tetragonal AlZnFe2 (space group P4/mmm, tetragonal), point defect Zn_Al⁰, 32-atom supercell
functional: DFT-r2SCAN
density of states within about 0.4 eV of the Fermi level: 0.528 states/eV per atom
spin polarisation near the Fermi level: -38.55 %
net spin moment of the cell: 38.55 μB
largest spin moment on one atom: 2.642 μB